According to rev-vdW-DF2 on r²SCAN+rVV10 geometries, one nitrogen atom on free-standing monolayer hexagonal BN with a 21.8° tilt boundary made of pentagons and heptagons, with B–B bonds (through-sheet diffusion saddle point, relaxed defect differs above and below, one side chosen as upper) (remark: bonds of the sheet break open; changing places with one of the sheet's atoms may be far easier) has a total spin magnetic moment of 1 Bohr magnetons.
According to DFT-HSE06, a Si vacancy near the interface of nitrided SiO2 on the polar faces of 4H-SiC (6.4 Å into the 4H-SiC from interface 2, the C face, (000-1), of 4H-SiC against nitrided SiO2, at a site bonded to 4 C) (remark: one site in one model; the defect moves or rebonds away from this site) has a M_tot (spin) for charge state +1 of 1 Bohr magnetons, a closest C–C distance across the vacancy at charge +1 of 1.57 Å and a largest Hirshfeld atomic magnetic moment, on C, in charge state +1 of 0.51 Bohr magnetons.
At the DFT-HSE06 level, an O vacancy with added H and F near the interface of orthorhombic Hf0.5Zr0.5O2(100) on amorphous SiO2 (0.7 Å deep in the o-phase Hf0.5Zr0.5O2, relative to interface 1) (remark: one site in one model; its depth differs with its charge) shows a M_tot (spin) for charge state 0 of 0.00 Bohr magnetons.
At the DFT-HSE06 level, near-interface N_O plus H in an a-SiO2/a-InGaZnO4 stack (1.3 Å from interface 1 on the amorphous SiO2 side) (remark: one site in one model) shows a M_tot (spin) for charge state 0 of 0.00 Bohr magnetons.
According to HSE06+D3(BJ), an S vacancy with added N near the interface of amorphous Al2O3 on monolayer MoS2 (1.5 Å into the monolayer MoS2 from interface 1) (remark: one site in one model) has a M_tot (spin) for charge state 0 of 1 Bohr magnetons, a d_min of the N atom (bond to Mo, q = 0) of 1.990 Å, a q_IAO(N), charge state 0 of -0.61 e and a largest Hirshfeld atomic magnetic moment, on N, in charge state 0 of 0.33 Bohr magnetons.
According to DFT-HSE06, a Si dangling bond (backed by two N and one O) with Al in place of the Si near the interface of SiO2 on Si3N4 (0.7 Å from interface 2 on the amorphous Si3N4 side) (remark: one site in one model) has a M_tot (spin) for charge state -1 of 1 Bohr magnetons, a d_min of the Al atom (bond to O, q = -1) of 1.757 Å, a q_IAO(Al), charge state -1 of 0.82 e and a largest Hirshfeld atomic magnetic moment, on Al, in charge state -1 of 0.59 Bohr magnetons.
At the DFT-HSE06 level, Si on Ga's site with added H near the interface of Si3N4 on the polar faces of GaN (5.9 Å inside GaN from interface 1, Si3N4/GaN on the (0001) Ga face) (remark: one site in one model) shows a M_tot (spin) for charge state 0 of 0.00 Bohr magnetons.
According to DFT-HSE06, interstitial H in the SiO2/Si(110) interface region (amorphous SiO2 layer, 1.3 Å away from interface 1, bonded to 2 silicon atom(s) when the charge is +1 and 1 when it is -1) (remark: one site in one model; its depth differs with its charge) has a M_tot (spin) for charge state +1 of 0.00 Bohr magnetons, a d_min of the H atom (bond to Si, q = +1) of 1.616 Å and a q_IAO(H), charge state +1 of -0.15 e.
At the DFT-HSE06 level, interstitial-type O defect near the boundary of non-crystalline Al2O3 on non-crystalline InGaZnO4 (within amorphous InGaZnO4, 4.4 Å off interface 1, attached to 2 O in charge state q = +2, to 2 Ga and 1 Zn in charge state q = -2) (remark: one site in one model; the defect moves or rebonds away from this site) shows a M_tot (spin) for charge state -1 of 1 Bohr magnetons, a d_min of the O atom (bond to Ga, q = -1) of 1.825 Å, a q_IAO(O), charge state -1 of -0.92 e and a largest Hirshfeld atomic magnetic moment, on O, in charge state -1 of 0.51 Bohr magnetons.
According to DFT-HSE06, an O vacancy near the interface of HfO2/SiO2 on Si(110) (0.2 Å into the amorphous SiO2 from interface 1, the upper (110) face of Si against SiO2, at a site bonded to 2 Si) (remark: one site in one model) has a M_tot (spin) for charge state +2 of 0.00 Bohr magnetons and a closest Si–Si distance across the vacancy at charge +2 of 4.07 Å.
According to DFT-HSE06, an O vacancy near the interface of Al2O3 on SiO2 on Si(001) (1.4 Å into amorphous SiO2 from interface 4, the lower (001) face of Si against SiO2, site bonded to 2 Si) (remark: one site in one model) has a M_tot (spin) for charge state +1 of 1 Bohr magnetons, a closest Si–Si distance across the vacancy at charge +1 of 4.29 Å and a largest Hirshfeld atomic magnetic moment, on Si, in charge state +1 of 0.66 Bohr magnetons.
According to DFT-HSE06, V_O near the Al2SiO5/GaN(0001) interface (4.0 Å deep in amorphous Al2SiO5, from the Ga-face GaN(0001) interface (no. 1), at a site with bonds to 2 Al and 1 Si) (remark: one site in one model) has a M_tot (spin) for charge state +2 of 0.00 Bohr magnetons and a closest Al–Al distance across the vacancy at charge +2 of 2.99 Å.
At the DFT-HSE06 level, a Ga vacancy near the In0.5Ga0.5As(110)/Al2O3 interface (9.1 Å deep in In0.5Ga0.5As at the lower interface 2, In0.5Ga0.5As(110)/Al2O3, 4 As neighbours) (remark: one site in one model; the defect moves or rebonds away from this site) shows a M_tot (spin) for charge state +2 of 1 Bohr magnetons, a closest As–As distance across the vacancy at charge +2 of 2.47 Å and a largest Hirshfeld atomic magnetic moment, on In, in charge state +2 of 0.26 Bohr magnetons.
According to DFT-HSE06, a V_O–H pair near the monoclinic HfO2(001)/amorphous SiO2 heterointerface (within monoclinic HfO2, 0.7 Å away from interface no. 1) (remark: one site in one model) has a M_tot (spin) for charge state +1 of 0.00 Bohr magnetons, a d_min of the H atom (bond to Hf, q = +1) of 1.940 Å and a q_IAO(H), charge state +1 of -0.32 e.
At the DFT-HSE06 level, interstitial-type O defect near the boundary of non-crystalline HfO2 on non-crystalline InGa3Zn2O8 (depth 0.0 Å in amorphous HfO2 measured from interface 2, 2 O bonds in the +2 charge state, 2 Hf + 1 In + 1 Zn bonds in the -2 charge state) (remark: one site in one model; its depth differs with its charge) shows a M_tot (spin) for charge state +2 of 0.00 Bohr magnetons, a distance from the O atom to its nearest bonded neighbour, O, charge state +2 of 1.403 Å and a q_IAO(O), charge state +2 of -0.07 e.
According to DFT-HSE06, C substituting for O, with extra H, close to the interface of amorphous Al2O3 with bixbyite-type In2O3(001) (0.4 Å from interface 1 on the amorphous Al2O3 side) (remark: one site in one model) has a M_tot (spin) for charge state -1 of 0.00 Bohr magnetons.